## Mg2Zr2Zn [No. 139]
SG4 results
theoretical VBM–CBM gap: 0.00 eV

## YAgAl4Ge2 [No. 166], Pb_Ag, 1-in-4 replacement
DFT-LDA results
density of states within about 0.4 eV of the Fermi energy: 0.335 states/eV per atom

## CoPd4Ni3 [No. 156], (11-20) surface, film thickness 3.9 Å
HSE06 hybrid DFT results
WF: 4.34 eV

## Fe2CoPdNi2, (100) film, about 11 Å thick (on the ordered crystal's own axes), with Ir for the outermost Ni
HSE06 hybrid DFT results
magnetization M: 1.73 μ_B/atom